First-principles data

formula	space group	case	functional	remark	result
LaOS	Cmce	Cl(O) center, in the growth that favours it most	r²SCAN with HSE06 band edges	further charges may be stable	formation energy with Fermi level at valence band top (charge +1) 1.60 eV
Sr₃Te₂S	I4/mmm	F(Te) center, in the growth that favours it most	r²SCAN+rVV10 with HSE06 band edges	further charges may be stable	formation energy with Fermi level at valence band top (charge +1) -1.30 eV; formation energy with Fermi level at valence band top (charge -1) 4.12 eV
ordered Ga₀.₅Al₀.₅Sb	I4̄2d	Sb(Ga) center, in the growth that favours it most	r²SCAN+rVV10 with HSE06 band edges	-	formation energy with Fermi level at valence band top (charge +2) 0.60 eV; formation energy with Fermi level at valence band top (charge +1) 0.92 eV; formation energy with Fermi level at valence band top (charge 0) 1.64 eV; formation energy with Fermi level at valence band top (charge -1) 2.96 eV; formation energy with Fermi level at valence band top (charge -2) 4.35 eV; formation energy with Fermi level at valence band top (charge -3) 6.14 eV
2H-WS₂	-	Ni(W) center, in the growth that favours it most	r²SCAN+rVV10 with HSE06 band edges	-	formation energy with Fermi level at valence band top (charge +2) 3.57 eV; formation energy with Fermi level at valence band top (charge +1) 3.12 eV; formation energy with Fermi level at valence band top (charge 0) 3.08 eV; formation energy with Fermi level at valence band top (charge -1) 3.78 eV; formation energy with Fermi level at valence band top (charge -2) 5.08 eV; formation energy with Fermi level at valence band top (charge -3) 6.96 eV
Sr2Bi2O5	P21/m	interstitial O, in the growth that favours it most	r²SCAN with HSE06 band edges	-	formation energy with Fermi level at valence band top (charge -2) 4.96 eV
Cu₆NbVTe₈	P4̄2m	Va(V) center, in the growth that favours it most	r²SCAN+rVV10 with HSE06 band edges	further charges may be stable	formation energy with Fermi level at valence band top (charge 0) 1.63 eV; formation energy with Fermi level at valence band top (charge -1) 2.30 eV; formation energy with Fermi level at valence band top (charge -2) 3.30 eV
BaSm₂PtO₅	P4/mbm	V(Ba) center, in the growth that favours it most	r²SCAN with HSE06 band edges	further charges may be stable	formation energy with Fermi level at valence band top (charge -1) 3.18 eV; formation energy with Fermi level at valence band top (charge -2) 4.02 eV
KNa₂O(OH)	I4mm	Na(K) center, in the growth that favours it most	r²SCAN with HSE06 band edges	-	formation energy with Fermi level at valence band top (charge 0) 0.37 eV; formation energy with Fermi level at valence band top (charge -1) 4.75 eV